Calculations on the cesium gadolinium oxide CsGdO₂ (P6₃/mmc, no. 194) with r²SCAN yield an average electron effective mass of 0.51 m₀. With r2SCAN+rVV10, we obtain for the calcium tin telluride CaSn₃Te₄ (I4/mmm, no. 139) an average electron effective mass of 0.16 m₀. Calculations on Li₅BiSi₂O₈ (C2, no. 5) with r²SCAN yield an average electron effective mass of 1.10 m₀. With r2SCAN+rVV10, we obtain for the indium neptunium bromide In₂NpBr₆ (P2₁/c, no. 14) an average electron effective mass of 19.00 m₀. Calculations on the barium magnesium iridium oxide Ba₃MgIrO₆ (R3̄c, no. 167) with r²SCAN yield an average electron effective mass of 5.40 m₀. With r²SCAN, we obtain for LiTaSeS (P6₃mc, no. 186) an average electron effective mass of 0.53 m₀. Calculations on KPuGeO5 (C2/c) with r²SCAN yield an average electron effective mass of 18.00 m₀. With r²SCAN, we obtain for Na2ZnGeO4 (Pc) an average electron effective mass of 0.39 m₀. Calculations on Ba₁₂FeSi₃S₂₀ (Pm, no. 6) with r2SCAN+rVV10 yield an average electron effective mass of 3.50 m₀. With r2SCAN+U+rVV10, we obtain for the cesium sodium vanadium chloride CsNaV₂Cl₈ (R3̄, no. 148) an average electron effective mass of 12.00 m₀. With r²SCAN, we obtain for the calcium plutonium fluoride CaPuF₆ (Fm3̄m, no. 225) an average electron effective mass of 23.00 m₀. Calculations on bismuth scandate (BiScO₃) (C2/c, no. 15) with r²SCAN yield an average electron effective mass of 0.55 m₀.